We ran ωB97X-D3(BJ) on gaseous SiO(OH)2 (name: dihydroxooxosilicon) and found that its E_ZPE is 0.909 eV, its min. harmonic vib. freq. is 326 cm^-1 and its highest harmonic frequency is 3901 cm^-1.
We ran ωB97X-D3(BJ) on gaseous WCp(CO)(NO) (name: carbonyl(cyclopentadienyl)(nitrosyl)tungsten) (remark: a ground state's spin is unsure) and found that its E_ZPE is 2.771 eV.
When gaseous AlH(tBu) (name: (tert-butyl)hydridoaluminium) is calculated with ωB97X-D3(BJ), the E_ZPE is 3.445 eV.
When gaseous IrO2H⁻ (doublet, anion of: hydridodioxoiridium) is calculated with ωB97X-D3(BJ), the E_ZPE is 0.318 eV.
We ran ωB97X-D3(BJ) on gaseous Au(CO)⁻ (singlet, anion of: carbonylgold) and found that its E_ZPE is 0.147 eV.
When gaseous PF2Br⁻ (doublet, anion of: bromodifluorophosphine) is calculated with ωB97X-D3(BJ), the E_ZPE is 0.135 eV.
We ran ωB97X-D3(BJ) on gaseous VO2F⁻ (doublet, anion of: fluorodioxovanadium) and found that its E_ZPE is 0.202 eV.
When gaseous In(allyl)⁺ (doublet, cation of: (allyl)indium) is calculated with ωB97X-D3(BJ), the E_ZPE is 1.849 eV.
When gaseous Mo(PH3)⁻ (sextet, anion of: (phosphine)molybdenum) is calculated with ωB97X-D3(BJ) (remark: the ion is at best metastable), the E_ZPE is 0.676 eV, the min. harmonic vib. freq. is 188 cm^-1 and the highest harmonic frequency is 2375 cm^-1.
We ran ωB97X-D3(BJ) on gaseous GaF3(C2H4) (name: (ethylene)trifluorogallium) and found that its E_ZPE is 1.634 eV.
We ran ωB97X-D3(BJ) on gaseous MoCp(OMe)2 (name: (cyclopentadienyl)dimethoxomolybdenum) and found that its E_ZPE is 4.585 eV.
When gaseous ZnEt2(NHMe2) (name: (dimethylamine)diethylzinc) is calculated with ωB97X-D3(BJ), the E_ZPE is 6.109 eV.